First-principles data

Q: What does r²SCAN+rVV10 give for FeLu₂C₄ in Ibam?
A: The modulus of elasticity in shear is 77 GPa and the elastic modulus (E) is 201 GPa.

Task: estimate the r²SCAN+rVV10 result for La₄PS₃ in I4/mmm.
Answer: modulus of elasticity in shear 47 GPa and elastic modulus (E) 119 GPa

Q: What does r²SCAN give for Zr₄CO in Pnc2?
A: The modulus of elasticity in shear is 78 GPa and the elastic modulus (E) is 202 GPa.

Task: estimate the r²SCAN+U result for BaCo2Nb2O8 in I41/acd.
Answer: modulus of elasticity in shear 35 GPa and elastic modulus (E) 91 GPa

Task: estimate the r²SCAN result for marcasite-type ruthenium diantimonide.
Answer: modulus of elasticity in shear 88 GPa and elastic modulus (E) 215 GPa

Task: estimate the r²SCAN result for Au₃Pd₈ in C2/m.
Answer: modulus of elasticity in shear 44 GPa and elastic modulus (E) 121 GPa

Q: What does r²SCAN give for Ta₁₂LuGd₃O₃₆ in Cm?
A: The modulus of elasticity in shear is 90 GPa and the elastic modulus (E) is 224 GPa.

Task: estimate the r²SCAN result for InPt₂Ba₂ in C2/c.
Answer: modulus of elasticity in shear 22 GPa and elastic modulus (E) 59 GPa

Task: estimate the r²SCAN result for K4ZnP2 in R-3m.
Answer: modulus of elasticity in shear 9 GPa and elastic modulus (E) 23 GPa

Q: What does r²SCAN+rVV10 give for ullmannite-type IrSbSe?
A: The modulus of elasticity in shear is 92 GPa and the elastic modulus (E) is 229 GPa.

Q: What does r²SCAN give for CoRuO4 in Cmmm?
A: The modulus of elasticity in shear is 130 GPa and the elastic modulus (E) is 337 GPa.

Task: estimate the r²SCAN+rVV10 result for Ba3AlSb3 in Cmce.
Answer: modulus of elasticity in shear 18 GPa and elastic modulus (E) 45 GPa

Task: estimate the r²SCAN result for Hf₂Ho₂O₇ pyrochlore.
Answer: modulus of elasticity in shear 105 GPa and elastic modulus (E) 266 GPa

Task: estimate the r²SCAN result for ordered Hf₀.₅Ti₀.₅ in Cmcm.
Answer: modulus of elasticity in shear 60 GPa and elastic modulus (E) 153 GPa

Q: What does r²SCAN give for Ti₃C₂Sb in P6₃/mmc?
A: The modulus of elasticity in shear is 97 GPa and the elastic modulus (E) is 245 GPa.

Q: What does r²SCAN+D4 give for CuPt2Te6 in P-31m?
A: The modulus of elasticity in shear is 33 GPa and the elastic modulus (E) is 82 GPa.

Task: estimate the r²SCAN+rVV10 result for MoSI in F4̄3m.
Answer: modulus of elasticity in shear 37 GPa and elastic modulus (E) 90 GPa

Task: estimate the r²SCAN result for Pd₃Se in Cmcm.
Answer: modulus of elasticity in shear 30 GPa and elastic modulus (E) 81 GPa

Task: estimate the r²SCAN+rVV10 result for Zr3PbC in Pm-3m.
Answer: modulus of elasticity in shear 26 GPa and elastic modulus (E) 73 GPa

Task: estimate the r²SCAN result for Ga₂Ru₂NaC in P4/mmm.
Answer: modulus of elasticity in shear 72 GPa and elastic modulus (E) 184 GPa

Task: estimate the r²SCAN+rVV10 result for Mg₂CaAs₂ in P3̄m1.
Answer: modulus of elasticity in shear 41.6 GPa and elastic modulus (E) 100 GPa

Q: What does GGA-PBEsol give for Hf₃ScN in Pmn2₁?
A: The modulus of elasticity in shear is 68 GPa and the elastic modulus (E) is 173 GPa.

Q: What does r²SCAN give for InPd₂La₂ in P4/mbm?
A: The modulus of elasticity in shear is 27 GPa and the elastic modulus (E) is 73 GPa.

Q: What does r²SCAN give for Fe3Rh in P4/mmm?
A: The modulus of elasticity in shear is 93 GPa and the elastic modulus (E) is 243 GPa.

Q: What does GGA-PBEsol give for Sr3Au4Al4 in I-43m?
A: The modulus of elasticity in shear is 18 GPa and the elastic modulus (E) is 49 GPa.

Q: What does GGA-PBEsol give for Al₄Ga₂O₉ in P3̄c1?
A: The modulus of elasticity in shear is 130 GPa and the elastic modulus (E) is 329 GPa.

Q: What does r²SCAN give for NbSiO₄ in Pnma?
A: The modulus of elasticity in shear is 77 GPa and the elastic modulus (E) is 193 GPa.

Task: estimate the r²SCAN+rVV10 result for LiSr2Rh in R3m.
Answer: modulus of elasticity in shear 11 GPa and elastic modulus (E) 28 GPa

Task: estimate the r²SCAN+rVV10 result for PdBr in R-3m.
Answer: modulus of elasticity in shear 16 GPa and elastic modulus (E) 43 GPa

Q: What does r²SCAN+rVV10 give for CuIrY in Imma?
A: The modulus of elasticity in shear is 58 GPa and the elastic modulus (E) is 154 GPa.

Task: estimate the r²SCAN result for AlZn₅Ni₆ in C2/m.
Answer: modulus of elasticity in shear 75 GPa and elastic modulus (E) 196 GPa

Task: estimate the r²SCAN result for BiTeO₄ in Cc.
Answer: modulus of elasticity in shear 40 GPa and elastic modulus (E) 103 GPa